Task: estimate the r2SCAN-L result for IrLi2Sb [F-43m].
Answer: formation energy -0.47 eV per atom

Q: What does AFQMC give for Sr2SeH2 [I4/mmm]?
A: The atomization energy per atom is 3.414 eV per atom.

Q: What does rSCAN give for B3AlP3As [Amm2]?
A: The average volume per atom is 14.3 Å^3/atom.

Q: What does MACE-MPA-0 (machine-learned potential) give for AgYSSe [R-3m]?
A: The bulk modulus B is 57 GPa.

Task: estimate the r2SCAN result for NaGeSb [P3m1].
Answer: average volume per atom 27.7 Å^3/atom

Q: What does rev-vdW-DF2 give for Pd2ScCd2 [C2/m]?
A: The average volume per atom is 17.9 Å^3/atom.

Task: estimate the PBEsol result for Cd3PBrI2 [Pm].
Answer: softest optical mode frequency at q = 0 (negative if unstable) 23.62 cm-1

Q: What does PBEsol give for Al2Ga5P3Sb4 [R3m]?
A: The bulk modulus B is 62 GPa.

Q: What does r2SCAN give for LiInSSe [I212121] (+1.5% uniaxial strain along [100])?
A: The computed electronic band gap is 2.39 eV.

Q: What does HSE06+D3(BJ) give for tantalum diselenide [R-3m] (+3.38% shear, axes [1-100] and [11-20]) (remark: without LO-TO splitting)?
A: The ω_max(Γ) is 289 cm-1.

Task: estimate the r2SCAN result for SnSb2O6 [C2/c] (remark: doubtful: differences from other cells or methods may come from unequal k-meshes, smearings or other settings; without LO-TO splitting).
Answer: ω_max(Γ) 817 cm-1

Task: estimate the r2SCAN result for ZnCu2Zr [Fm-3m].
Answer: bulk resistivity at room temperature 20.2 μΩ-cm

Task: estimate the PBEsol result for Hf2NS [P63/mmc].
Answer: bulk resistivity at room temperature 24.4 μΩ-cm

Task: estimate the r2SCAN result for ZrSc2CaO6 [R-3].
Answer: orientationally averaged effective hole mass (harmonic average) 2.897 m_e, arithmetic mean of the Voigt and Reuss shear moduli 75.96 GPa, E_Hill 193.4 GPa, elastic stiffness coefficient c11 268.8 GPa and elastic stiffness coefficient c12 105.1 GPa

Task: estimate the HSE06 result for TlKRb2Br4 [P2/m] (lattice fixed to that of Rb2KTlI4).
Answer: ⟨dNN⟩ 3.621 angstrom and average of the 6 shortest interatomic distances from the Br site 3.644 angstrom

Task: estimate the HSE06 result for AlLuY2O [P4/mmm] (under 15 GPa pressure) (remark: without LO-TO splitting).
Answer: ω_max(Γ) 538 cm-1

Q: What does SCAN give for Be3HgS3Se [R3m]?
A: The average volume per atom is 17.5 Å^3/atom.

Q: What does PBEsol+DMFT give for MnPd5 [P4/mmm] (remark: not the ground state)?
A: The largest persistent d-electron local moment in the paramagnet is 4.050 μB and the maximum instantaneous local moment of a d shell is 4.136 μB.

Q: What does r2SCAN give for B19 TiPd [Pmma] (-1.2% biaxial strain in the (100) plane)?
A: The maximum first-shell Pd–neighbour separation r_max is 2.939 angstrom and the out-of-plane strain normal to (100) is 1.341 %.

Task: estimate the PBEsol result for TaTlKCsSe4 [I222].
Answer: average high-frequency dielectric constant 5.287 and mean long-wavelength refractive index 2.299

Q: What does r2SCAN give for Nb3ZrTa8 [C2/m]?
A: The bulk modulus B is 180 GPa.

Task: estimate the LC-ωPBE result for GeBiF5 [C2/c].
Answer: computed electronic band gap 9.08 eV

Q: What does r2SCAN50 give for Ta2SrS5O [Cm]?
A: The computed direct band gap is 4.490 eV.

Q: What does PBEsol give for SnAg2S2Te [Imm2]?
A: The arithmetic mean of the Voigt and Reuss shear moduli is 14.01 GPa, the E_Hill is 38.66 GPa, the polycrystalline Poisson's ratio ν (Hill average) is 0.380, the polycrystalline longitudinal sound velocity is 3.612 km/s, the S-wave velocity of the polycrystalline material is 1.587 km/s and the Debye temperature derived from elastic moduli is 179.6 K.

Q: What does HSE06 give for AlAgZr [P-6m2] (under uniaxial strain of +1.5% in the [0001] direction) (remark: without LO-TO splitting)?
A: The ω_max(Γ) is 307 cm-1.

Task: estimate the HISS+SOC result for CsO2Cl [Cmcm].
Answer: computed electronic band gap 5.07 eV

Task: estimate the LDA result for TaCa2O4 [I4/mmm] (under 2 GPa pressure).
Answer: DOS near EF (about ±0.2 eV) 0.321 states/eV per atom

Task: estimate the PET-MAD-S 1.6 (machine-learned potential) result for VMoSi2 [Pmm2] (remark: doubtful: it relaxed to a cell whose proportions differ from the given one's by over 8%).
Answer: formation energy -0.23 eV per atom

Q: What does HSE06 give for InAgRb2Br4 [P2/m]?
A: The computed electronic band gap is 3.39 eV.

Task: estimate the HSEsol result for ordered WVGe1.5Si2.5 [P4mm].
Answer: computed electronic band gap 0.00 eV

Task: estimate the PBEsol result for BaMgPH [P63mc].
Answer: Debye temperature derived from elastic moduli 344.6 K

Q: What does HSE06 give for SnMnIn [P4/nmm]?
A: The DOS near EF (about ±0.2 eV) is 0.298 states/eV per atom and the highest spin magnetic moment among all atomic sites is 4.411 μB.